DFT results

Calculations on SrCaFe2O6 in P4/mmm (+1.5% isotropic strain within the (100) plane) with GGA-PBE yield a calculated bandgap of 0.0 eV.
With MACE-MPA-0 (machine-learned potential), we obtain for HfRuTi2O8 in C2/m a lowest optical-branch frequency at the BZ center (negative for an imaginary mode) of -134.3 cm^-1.